{"compound": "a single Pt adatom on Cu(110) under 1.5% of biaxial tension", "method": "DFT-PBEsol", "remark": "not checked against measurements", "hopping barrier along the easiest diffusion direction [eV]": 0.510, "hopping diffusion barrier along the second easiest direction [eV]": 2.054, "surface exchange barrier [eV]": 0.370}
{"compound": "beta-gallium sesquioxide", "system": "(Ge_{Ga}–N_{O}) defect complex, in its lowest form at each charge", "method": "DFT-HSE06", "remark": "the pair may not be bound; its two charges lie on unlike sites or axes; not checked against measurements", "charge-state transition level (+2/+1) referenced to the VBM [eV]": 1.08, "pressure coefficient of ε(+2/+1) − EV [meV/GPa]": -4, "pressure dependence of the (+2/+1) level depth below EC, d(EC − ET)/dP [meV/GPa]": 50}
{"compound": "Mo3Si", "space_group": "Pm-3n", "system": "Ca on Mo's site", "method": "DFT-r2SCAN", "net Bader charge of calcium [e]": 1.00, "local magnetic moment on Ca [μ_B]": 0, "Ω_rel [Å3]": 6.5, "nearest Ca–Mo separation [angstrom]": 2.47, "nearest Ca–Si separation [angstrom]": 2.77}
{"compound": "amorphous In-Ga-Zn oxide (In:Ga:Zn = 2:1:2)", "system": "In atom (with a share of the trapped electrons; neighbours O at 2.09, 2.16 and 2.19 Å; nearest metal Zn at 2.71 Å; 2.82 Å from the defect) at an O vacancy holding one H (charge -1; as H on metal; the missing O was bonded to 1 Ga and 3 Zn; nearest metals Zn at 1.7 Å, Ga at 2.1 Å, Zn at 2.5 Å, Zn at 2.8 Å and In at 2.8 Å)", "method": "LAK on r²SCAN geometries", "remark": "such values missed their lab check, which had only other elements; a learned potential made the glass; it may ionize in a larger cell; metals trap two of the electrons, and in HSE06 such forms are almost never as stable as charge +1", "C_Q(¹¹⁵In) [MHz]": 287, "asymmetry ηQ of the quadrupole coupling tensor": 0.04}